Simulation summary

amorphous SiO2 with 4.1 OH/nm², reaction O-H* + Hf(NMe2)4 → O-Hf(NMe2)3* + HNMe2 (Hf(NMe2)4 = tetrakis(dimethylamido)hafnium) at a full inhibitor layer of 1,2,4-triazole (bound by triazole + OH* → C2H2N3* + H2O; 3.4 per nm²), less one molecule per cell,, A = 1.45 nm² per cell by optB88-vdW//r2SCAN+rVV10 (remark: not checked against measurements; from a constrained structure, not a true saddle; one patch of a glass that a learned potential made; the slab has a lower form) -> transition-state energy relative to the separated reactants -1.69 eV
gaseous In(MeCp)Me2⁺, doublet, cation of: dimethyl(methylcyclopentadienyl)indium by ωB97X-D3(BJ) -> min. In-C distance (centre to ligand) 2.100 Å, longest center-to-ligand In–C distance 3.124 Å, C–In–C valence angle 154 deg, smallest C-In-MeCp angle 95 degrees, largest C-In-MeCp angle 111 degrees
gaseous SiMe2(OtBu), name: (tert-butoxo)dimethylsilicon by ωB97M-V without VV10//ωB97X-D3(BJ) (remark: not checked against measurements) -> average static electronic dipole polarizability 16.7 Å3
melt-quenched amorphous InGaZnO4 (quench rate 3 K/ps), O atom (of a hydroxyl; neighbours Ga at 1.92 Å (which has 5 O), In at 2.18 Å (5 O); H at 0.971 Å; 0.97 Å from the defect) at interstitial H (charge -1; as a hydroxyl; nearest metals Ga at 2.4 Å, In at 2.7 Å, Ga at 2.7 Å, In at 2.9 Å and Ga at 3.2 Å) by LAK ΔSCF on r2SCAN geometries (remark: a learned potential made the glass; it may ionize in a larger cell; metals trap two of the electrons, and in HSE06 such forms are almost never as stable as charge +1; without the cell's charged background, about 0.2 eV higher per unit of positive charge) -> O 1s binding energy relative to the average for oxygen in the defect-free film 1.38 eV
Nb5Pd4As4 (space group I4/m), r2SCAN lattice parameters and atomic positions by r2SCAN + Boltzmann transport with a constant mean free path (remark: not checked against measurements) -> transverse orbital magnetoresistance ratio averaged over three axes for field times mean free path of 100 T nm 2.2 %, transverse orbital magnetoresistance ratio averaged over three axes for field times mean free path of 1000 T nm 63 %, three-axis-averaged longitudinal orbital magnetoresistance at Bλ = 100 T·nm 0.86 %, three-axis-averaged longitudinal orbital magnetoresistance at Bλ = 1000 T·nm 20 %
gaseous WSCl2, name: dichlorosulfidotungsten by ωB97X-D3(BJ) (remark: a ground state's spin is unsure) -> zero-point energy E_ZP 0.107 eV
C diffusion in the Rh bulk by PBEsol (remark: the same calculation in r2SCAN missed its lab check) -> migration barrier of the interstitial C 1.82 eV
β-Ga2O3 (space group C2/m), sodium-for-gallium substitution, charge -1, spin 1/2, on the Ga site with 6 O at a mean 2.00 Å, about C1 symmetry, nucleus: O with 3 Ga at 1.84 to 1.97 Å, 2.8 Å from the atom with the most spin by HSE06 -> ¹⁷O Fermi contact term -13.8 MHz, ¹⁷O anisotropic hfi parameter (A∥ − a)/2 -9.93 MHz, quadrupolar coupling constant χ of oxygen-17 4.24 MHz, EFG asymmetry (V_xx − V_yy)/V_zz 0.48, Voronoi spin population of the atom 0.055 electrons, s contribution to the site's PAW-sphere spin magnetisation 0.002 electrons
one O2 molecule on free-standing monolayer h-BN with a six-atom hole (one ring) whose 6 rim atoms each carry one H by HSE06-D3(BJ) on r2SCAN+rVV10 geometries (remark: r2SCAN+rVV10 missed its lab check on the few such cases measured; the molecule can also react with the sheet; partly strain, at r2SCAN+rVV10's lattice constant) -> permeation transition-state energy relative to the gas phase 1.27 eV, diffusion barrier through the sheet, starting from the physisorption site 1.35 eV
GaAs (F-43m) with Cd on 3.12% of the Ga sites (6.9×10²⁰ cm⁻³), periodic array of neutral dopants, at the undoped r2SCAN lattice, no spin-orbit coupling by r²SCAN (remark: not checked against measurements) -> L-valley energy relative to the conduction band minimum in the undoped host 0.409 eV, doping-induced shift of the L valley relative to the conduction band edge 0.013 eV
zinc-blende GaSb (space group F-43m), In on Ga's site, neutral, 1e20 defects/cm³ by r2SCAN + T-matrix and Boltzmann transport (remark: this method missed its lab check) -> κ_lat at 300 K with boundary scattering (L = 20 nm) 4.03 W/(m K), κ_lat at 300 K with boundary scattering (L = 100 nm) 8.63 W/(m K), κ_lat at 300 K with boundary scattering (L = 1000 nm) 17.0 W/(m K)
free-standing (110) slab of monoclinic (P21/c) HfO2 with 8 cation layers, 3 O adsorbed as peroxide per 38 Å² cell on each surface by one-shot HSE06 on r2SCAN+rVV10 orbitals and geometries (remark: this method missed its lab check; the k-mesh can miss a band edge) -> IE from the bulk valence band edge (two-face mean) 8.72 eV
beta-Si3N4 (space group P63/m), titanium–vacancy defect pair (Ti_Si–V_N), charge -1, on the N site with 3 Si at 1.73 Å, atom: Si with 3 N at 1.78 to 1.81 Å, 1.6 Å from the defect by HSE06 ΔSCF on r2SCAN geometries (remark: such values missed their lab check; the frozen core may make Si's shifts 10 to 20% too large) -> Si 2p XPS chemical shift relative to the defect-free host -1.63 eV
gaseous Zn(acac)2⁻, doublet, anion of: bis(acetylacetonato)zinc by ωB97X-D3(BJ) -> zero-point energy E_ZP 6.060 eV
Ru (space group P63/mmc), Ge solute atom at an Ru lattice site near the I2 SF on (0001) by r²SCAN -> germanium Bader net charge at the nearest site to the fault plane 0.13 e, d_min(Ge–X) at the site nearest the fault plane, X = any neighboring atom 2.703 Å, net atomic charge of Ge from Bader analysis, far from the fault 0.18 e, distance between Ge and its closest neighboring atom, far from the fault 2.661 Å, relaxation volume far from the fault 1.0 Å3
amorphous In-Zn oxide (In:Zn = 1:5), In atom (bonded to 6 O; to 5 O without the defect; 2.90 Å from the defect) at interstitial H (charge +1; as a hydroxyl; nearest metals Zn at 2.4 Å, In at 2.8 Å, Zn at 2.8 Å, Zn at 2.8 Å and In at 2.9 Å) by LAK on r2SCAN geometries (remark: such values missed their lab check, which had only other elements; a learned potential made the glass; includes a lasting rearrangement of the glass) -> ¹¹⁵In quadrupolar coupling constant C_Q -264 MHz